Calculated properties

LAK with a full core hole on r2SCAN geometries predicts that an O atom (neighbours Ga at 1.87 Å (which has 4 O), Zn at 2.09 Å (3 O), In at 2.09 Å (6 O); 3.26 Å from the defect) at an O vacancy (charge 0; the missing O was bonded to 2 Ga and 1 Zn; nearest metals Ga at 2.3 Å, Zn at 2.7 Å, Ga at 3.1 Å, Ga at 3.2 Å and Zn at 3.5 Å) in InGaZnO$_{4}$ with an amorphous structure (remark: such values missed their lab check; a learned potential made the glass; includes a lasting rearrangement of the glass) has a shift of the onset of the O K-edge absorption (relative to the same atom without the defect) of -0.84 eV and a shift of the centroid of the O K-edge absorption (relative to the same atom without the defect) of -0.05 eV.

DFT-r2SCAN gives Hf on Si's site next to a vacancy of O in α-quartz SiO2 in P3221 (charge 0) (remark: such values missed their lab check; the frozen core may make Si's shifts 10 to 20% too large) an initial-state Si 2p binding-energy shift from the perfect crystal (one atom 2.1 Å from the defect's centre) of -0.96 eV, an initial-state Si 2p binding-energy shift from the perfect crystal (one atom 3.4 Å from the defect's centre) of -0.18 eV, an initial-state Si 2p binding-energy shift from the perfect crystal (one atom 3.7 Å from the defect's centre) of -0.15 eV, an initial-state Si 2p binding-energy shift from the perfect crystal (one atom 3.8 Å from the defect's centre) of -0.13 eV and an initial-state Si 2p binding-energy shift from the perfect crystal (one atom 4.5 Å from the defect's centre) of -0.18 eV.

RPBE//rev-vdW-DF2 gives ring cleavage of surface-bound cyclo[CCCCHCHCH] to give the open-chain species CCHCHCHCC* on Mo(321) (remark: the barrier may be too low, as DFT didn't follow the whole path) an activation barrier from the adsorbed reactant of 0.54 eV.

ωB97M-V without VV10//ωB97X-D3(BJ) gives gaseous La(NH2)2 (name: diamidolanthanum) a dipole moment of 0.21 D.